| formula | system | method | remark | per-cell reduction in infrared intensity IIR, from peak height as a single-line equivalent [km/mol] |
|---|---|---|---|---|
| α-cristobalite SiO2(101) with 4.9 single silanols per nm² | loss peak (mostly the O-H stretch of weakly hydrogen-bonded OH bonded to Si; the higher in wavenumber of 2 such) in the infrared difference spectrum (after less before, reacting groups only, field normal to the surface, 20 cm-1 line width) of the step O-HfBr3* + NH3 → O-HfBr2(NH2)* + HBr (earlier: HfBr4 binds at O-H and loses Br as HBr), 1.6 nm² cell | r2SCAN+rVV10 | not checked against measurements; the product may have lower forms | 2.5 |